DFT results

SiHF adsorbed on Si-terminated CoSi2(111) was studied in r²SCAN+rVV10//rev-vdW-DF2 (remark: the same calculation in rev-vdW-DF2 missed its lab check), where its energy of formation from HF(g), SiH₄(g) and H₂(g) equals -2.22 eV.

CH₂C(C)N* on Al-terminated Al₃Ta(110) was studied in rev-vdW-DF2 (remark: this method missed its lab check), where its energy of formation from CH₄(g), NH₃(g) and H₂(g) equals 3.78 eV.